r²SCAN run on CaAg2Ge (space group Cmc21) finished: states at the Fermi level = 0.34 per eV per atom
r²SCAN run on hexagonal Co₇Rh intermetallic (space group P6̄m2) finished: states at the Fermi level = 0.75 per eV per atom
r²SCAN run on Sc4IrAg3 (space group R-3m) finished: states at the Fermi level = 0.71 per eV per atom
r²SCAN run on monoclinic V₃Ni₇ intermetallic (space group C2/m) finished: states at the Fermi level = 0.64 per eV per atom
r²SCAN run on β-SrSi2 (space group I41/amd) finished: states at the Fermi level = 0.28 per eV per atom
r²SCAN run on orthorhombic Sr₆CaMg₅ intermetallic (space group Cmmm) finished: states at the Fermi level = 1.03 per eV per atom
r²SCAN run on Hf2AuN (space group Cmcm) finished: states at the Fermi level = 0.25 per eV per atom
r²SCAN run on trigonal PdRhTeO₆ (space group P3̄1c) finished: states at the Fermi level = 0.14 per eV per atom
r²SCAN run on tetragonal copper zinc indium sulfide Cu₂ZnInS₄ (space group I4̄2m) finished: states at the Fermi level = 0.56 per eV per atom
r²SCAN run on orthorhombic Nb₃MoGa intermetallic (space group Imma) finished: states at the Fermi level = 0.57 per eV per atom
r²SCAN run on hexagonal URhGa intermetallic (space group P6̄2m) finished: states at the Fermi level = 0.78 per eV per atom
r²SCAN run on monoclinic Sc₂AgAl₂ intermetallic (space group C2/m) finished: states at the Fermi level = 0.61 per eV per atom
r²SCAN run on triclinic manganese iron carbide Mn₅Fe₅C₄ (space group P1) finished: states at the Fermi level = 0.43 per eV per atom
r²SCAN run on VNiRuGa (space group F-43m) finished: states at the Fermi level = 0.16 per eV per atom
r²SCAN+U run on trigonal iron titanium iridium oxide FeTiIrO₆ (space group P3̄1c) finished: states at the Fermi level = 0.31 per eV per atom
r²SCAN run on monoclinic gold gallium antimonide Au₆Ga₂Sb (space group C2/m) finished: states at the Fermi level = 0.31 per eV per atom
r²SCAN run on cubic calcium iridium germanide Ca₃Ir₄Ge₁₃ (space group Pm3̄n) finished: states at the Fermi level = 0.34 per eV per atom
r²SCAN run on YCu6In6 (space group Immm) finished: states at the Fermi level = 0.22 per eV per atom
r²SCAN run on tetragonal Ca₂YIn intermetallic (space group P4mm) finished: states at the Fermi level = 0.74 per eV per atom
r²SCAN run on orthorhombic Ba₃Rh₃In intermetallic (space group Cmcm) finished: states at the Fermi level = 0.52 per eV per atom
r²SCAN run on orthorhombic titanium tantalum germanide Ti₅Ta₅Ge₆ (space group Amm2) finished: states at the Fermi level = 0.67 per eV per atom
r²SCAN run on La8NiGa2 (space group C2/m) finished: states at the Fermi level = 0.81 per eV per atom
r²SCAN run on tetragonal BaAg₃Au intermetallic (space group I4mm) finished: states at the Fermi level = 0.29 per eV per atom
r²SCAN run on monoclinic Co₅Pd intermetallic (space group C2/m) finished: states at the Fermi level = 0.78 per eV per atom
r²SCAN run on hexagonal lanthanum lead iodide La₅Pb₃I (space group P6₃/mcm) finished: states at the Fermi level = 0.43 per eV per atom
r²SCAN+U run on cubic strontium cobalt iron oxide Sr₈CoFe₇O₂₄ (space group Pm3̄m) finished: states at the Fermi level = 0.12 per eV per atom
r²SCAN run on orthorhombic Ni₃Bi₂ intermetallic (space group Ibam) finished: states at the Fermi level = 0.89 per eV per atom
r²SCAN run on tetragonal Y₂PtAu₃Ga₄ intermetallic (space group P4̄m2) finished: states at the Fermi level = 0.46 per eV per atom
r²SCAN run on tetragonal ytterbium platinum silicide YbPt₂Si₂ (space group I4/mmm) finished: states at the Fermi level = 0.79 per eV per atom
r²SCAN run on rhombohedral copper germanide Cu₅Ge₂ (space group R3m) finished: states at the Fermi level = 0.30 per eV per atom
r²SCAN run on rhombohedral HgIn intermetallic (space group R3̄m) finished: states at the Fermi level = 0.43 per eV per atom
r²SCAN run on AgCdCr4Se8 (space group F-43m) finished: states at the Fermi level = 0.35 per eV per atom